Calculated properties

Task: estimate the r2SCAN result for wurtzite indium(III) antimonide (under biaxial strain of +1% in the (0001) plane).
Answer: lowest Γ-point phonon frequency excluding acoustic modes (imaginary reported as negative) 32.39 1/cm

Q: What does r2SCAN give for cubic HfSr2SiO6 (Fm-3m, No. 225)?
A: The lowest Γ-point phonon frequency excluding acoustic modes (imaginary reported as negative) is 98.11 1/cm, the average ε∞ is 3.932, the zero-frequency electronic refractive index (directional average) is 1.983 and the birefringence (ne − no) is 0.000.

Q: What does WC give for cubic PbTiBa2O6 (Fm-3m, No. 225)?
A: The lowest Γ-point phonon frequency excluding acoustic modes (imaginary reported as negative) is -55.80 1/cm.

Task: estimate the MACE-MPA-0 (machine-learned potential) result for IrNiSi4 (P4/mmm).
Answer: lowest Γ-point phonon frequency excluding acoustic modes (imaginary reported as negative) 106.8 1/cm

Q: What does GFN1-xTB (tight binding) give for hexagonal-diamond Ge (P63/mmc) (+2.4% uniaxial strain along [11-20], other dimensions held)?
A: The lowest Γ-point phonon frequency excluding acoustic modes (imaginary reported as negative) is 50.40 1/cm.

Q: What does PET-OMat-S+D3(BJ) (machine-learned potential) give for rhombohedral CdCl2 (cadmium(II) chloride) (R-3m, No. 166) (-0.75% [1-100] uniaxial strain)?
A: The lowest Γ-point phonon frequency excluding acoustic modes (imaginary reported as negative) is 123.3 1/cm.

Task: estimate the MEAM (force field) result for Cu3Au-type Ni3Pt (at 2 GPa).
Answer: lowest Γ-point phonon frequency excluding acoustic modes (imaginary reported as negative) 163.7 1/cm

Q: What does PBEsol give for a two-dimensional structure of VTe2 (vanadium ditelluride)?
A: The lowest Γ-point phonon frequency excluding acoustic modes (imaginary reported as negative) is 88.65 1/cm.

Task: estimate the SevenNet-0 (machine-learned potential) result for orthorhombic TiCrHfN3 (Imm2, No. 44).
Answer: lowest Γ-point phonon frequency excluding acoustic modes (imaginary reported as negative) 118.0 1/cm

Q: What does MACE-MPA-0 (machine-learned potential) give for monoclinic AlGaSc3N5 (Cm, No. 8)?
A: The lowest Γ-point phonon frequency excluding acoustic modes (imaginary reported as negative) is 111.0 1/cm.

Task: estimate the PBE result for SrCaZr2O6 (P4/mmm).
Answer: lowest Γ-point phonon frequency excluding acoustic modes (imaginary reported as negative) -149.4 1/cm

Task: estimate the PBEsol result for rhombohedral Cd2STe (R-3m, No. 166).
Answer: lowest Γ-point phonon frequency excluding acoustic modes (imaginary reported as negative) 63.69 1/cm

Task: estimate the MACE-MPA-0 (machine-learned potential) result for orthorhombic ZrP2S6 (Fdd2, No. 43).
Answer: lowest Γ-point phonon frequency excluding acoustic modes (imaginary reported as negative) 26.10 1/cm

Task: estimate the PET-OMat-S (machine-learned potential) result for a two-dimensional structure of ZrSSe (biaxially strained in plane by +3%).
Answer: lowest Γ-point phonon frequency excluding acoustic modes (imaginary reported as negative) 84.37 1/cm

Q: What does PET-OMat-S+D3(BJ) (machine-learned potential) give for monoclinic In2Sb2S3Te3 (Cm, No. 8)?
A: The lowest Γ-point phonon frequency excluding acoustic modes (imaginary reported as negative) is 32.57 1/cm.

Task: estimate the SevenNet-0+D3(BJ) (machine-learned potential) result for rhombohedral ZrHf2S6 (R-3, No. 148) (+2% (0001) biaxial strain, out-of-plane dimension fixed).
Answer: lowest Γ-point phonon frequency excluding acoustic modes (imaginary reported as negative) 61.96 1/cm